DFT results

[r²SCAN+rVV10] adsorbate-free amorphous HfO2, reaction HfCl4 → HfCl3* + Cl* (dissociative adsorption), slab area 1.19 nm² per cell (remark: one patch of a glass that a learned potential made): d_Hf–O (newly formed bond, final state) = 2.12 Å, d_Cl–Hf (newly formed bond, final state) = 2.57 Å
[r²SCAN+rVV10] OH-terminated α-cristobalite SiO2(101), 4.9 single SiOH/nm², reaction O-HfBr3* + H2O → O-HfBr2(OH)* + HBr (co-reactant's ligand exchange; following O-H* + HfBr4 → O-HfBr3* + HBr; the grafted Hf is bonded to one O and one OH of the surface), periodic surface cell, 1.63 nm²: d_Hf-O (new bond, final state) = 1.90 Å